We ran r2SCAN+rVV10 on the reaction O-H* + PH3 → O-PH2* + H2 on dehydrated a-SiO2 (1.4 free OH nm⁻², strained and exposed Si) (surface cell area 1.45 nm²) (remark: one patch of a glass that a learned potential made; other bonds change too; the slab has a lower form) and found that its Bader charge on the reacting O atom in the transition state is -1.43 e and its Bader charge on the reacting P atom in the transition state is 1.56 e.